DFT results

Formula	Space group	Method	Remark	Hole eff. mass (directional harmonic avg.) [m_e]
Sn₂Pb₃STe₄	No. 160	DFT (LDA)	-	0.121
PbSr₅Te₆	No. 162	DFT-HSE06	doubtful	0.624